## a-InGaZnO4 at a low density of 5.53 g/cm³, O atom (bonded to 1 In, 1 Ga and 2 Zn; to 1 In, 1 Ga and 1 Zn without the defect; 3.41 Å from the defect) at interstitial H (charge +1; as a hydroxyl; nearest metals Ga at 2.3 Å, Zn at 2.6 Å, Zn at 2.9 Å, Zn at 3.6 Å and Zn at 3.6 Å)
HSE06 on r2SCAN geometries results
remark: such values missed their lab check; a learned potential made the glass; includes a lasting rearrangement of the glass
C_Q(¹⁷O): -3.02 MHz